Task: estimate the GGA-PBEsol result for ordered SrNi2Mg1.5Zn1.5 (P6/mmm, #191) (remark: without LO-TO splitting).
Answer: top optical phonon 399 cm-1

Task: estimate the GGA-PBEsol result for MgPbSe2 (P4/mmm) (remark: without LO-TO splitting).
Answer: top optical phonon 135 cm-1

Q: What does GGA-PBEsol give for K2SCl4Br2 (I4/mmm, #139) (remark: without LO-TO splitting)?
A: The top optical phonon is 346 cm-1.

Q: What does r²SCAN give for CsCl-type IrAl (P = 8 GPa) (remark: without LO-TO splitting)?
A: The top optical phonon is 317 cm-1.

Task: estimate the HSE06 result for BaNbP2 (R-3m, #166) (remark: without LO-TO splitting).
Answer: top optical phonon 356 cm-1

Task: estimate the r²SCAN result for PbHg5S2Te4 (P3m1, #156) (remark: without LO-TO splitting).
Answer: top optical phonon 240 cm-1

Q: What does MACE-MPA-0 (machine-learned potential) give for Zr3TiO (Pm-3m) (remark: without LO-TO splitting)?
A: The top optical phonon is 403 cm-1.

Q: What does GGA-PBEsol give for ScTaP2 (P4/mmm, #123) (remark: without LO-TO splitting)?
A: The top optical phonon is 407 cm-1.

Q: What does MACE-MPA-0 (machine-learned potential) give for VSb3N5 (Cm, #8) (remark: without LO-TO splitting)?
A: The top optical phonon is 889 cm-1.

Task: estimate the SevenNet-0 (machine-learned potential) result for a 2D sheet of GeSeTe (-0.5% in-plane biaxial strain) (remark: without LO-TO splitting).
Answer: top optical phonon 218 cm-1

Task: estimate the GGA-PBEsol result for V5CrFe4 (P4/mmm, #123) (remark: doubtful; without LO-TO splitting).
Answer: top optical phonon 330 cm-1

Task: estimate the PET-MAD-S 1.6+D3(BJ) (machine-learned potential) result for AgYF4 (P4/mmm, #123) (remark: without LO-TO splitting).
Answer: top optical phonon 419 cm-1

Task: estimate the PET-MAD-S 1.6 (machine-learned potential) result for TaMo2N3 (R32, #155) (remark: without LO-TO splitting).
Answer: top optical phonon 479 cm-1

Q: What does HSE06 give for CaGa2Se2Te2 (Cccm) (remark: without LO-TO splitting)?
A: The top optical phonon is 271 cm-1.

Task: estimate the HSE06 result for MoB4 (Immm) (remark: without LO-TO splitting).
Answer: top optical phonon 896 cm-1

Q: What does HSE06 give for LaPt4Ag (F-43m, #216) (remark: without LO-TO splitting)?
A: The top optical phonon is 230 cm-1.